Within r2SCAN+D3(BJ)-ATM, O_C (site 1 of 2) in Hf8C4N (R-3m, no. 166) (site fraction 1/8) (remark: doubtful: it includes the strain energy of another functional's geometry) is found to have a substitution energy of -3.4 eV.
Within r²SCAN, V2Mn3Ru3 (R3m, no. 160) (remark: doubtful) is found to have a density of states within about 0.4 eV of the Fermi energy of 0.679 states/eV per atom, a spin polarisation near the Fermi level of 27.68 % and a maximum site-projected spin moment of 3.785 μ_B.
Within HSE, NbMo2C3 (P-62c, no. 190) is found to have a compression modulus of 356 GPa.
Within HSE06+D3(BJ), In3GaSe2S2 (Cm, no. 8) is found to have a computed largest gap near E_F of 2.067 eV and a computed energy gap between occupied and unoccupied states of 2.067 eV.
Within PET-OMat-S (machine-learned potential), Sr2Pb4TeSe5 (C2, no. 5) is found to have a polycrystalline transverse sound velocity of 1.814 km/s and a Θ_D (elastic) of 190.4 K.
A neutral Rb vacancy (site 1 of 3) in Rb3BiF6 (R3) (30-atom cell, from the pure elements) was studied in WC (remark: doubtful: it includes the strain energy of another functional's geometry), where its formation energy E_f equals 5.3 eV.
V_Zr[0] in ZrPt6Cu (P4/mmm, no. 123) (32-atom simulation cell) was studied in HSE, where its density of states within about 0.4 eV of the Fermi energy equals 0.675 states/eV per atom.
Co_Ni (next to 3 Ge) in La2Ni2GeSi (P-6m2, no. 187) (site fraction 1/8) was studied in GGA-PBEsol, where its density of states within about 0.4 eV of the Fermi energy equals 0.939 states/eV per atom.
Experimentally, undoped ZnSiP2 (I-42d) has a band gap of 2.14 eV (124 K, pseudodirect or indirect, weak, E perpendicular to c, possibly defect-related, absorption). Within DD-RSH-CAM, Bi_Si in chalcopyrite ZnSiP2 (I-42d, no. 122) (site fraction 1/8) is found to have a computed largest gap near E_F of 0.615 eV and a computed energy gap between occupied and unoccupied states of 0.000 eV.
Co7Ge3Si (P3m1, no. 156) was studied in PET-OMat-S (machine-learned potential), where its G_VRH equals 58.11 GPa, its VRH-averaged elastic modulus E equals 156.2 GPa, its single-crystal elastic constant C11 equals 282.5 GPa, its single-crystal elastic constant C12 equals 176.1 GPa, its single-crystal elastic constant C13 equals 101.4 GPa and its single-crystal elastic constant C33 equals 217.8 GPa.
Within HSEsol, a (010)-oriented film of Ga3Al2NP4 (approximately 8 Å thick, indexed in the ordered unit cell, with As on the outermost P sites) is found to have a computed band gap E_g of 2.1 eV.
Within PET-OMAD-S (machine-learned potential), the (110) surface of Zr3CAs (Cmcm) (10.0 Å film) is found to have a γ_surf of 2.2 J m-2.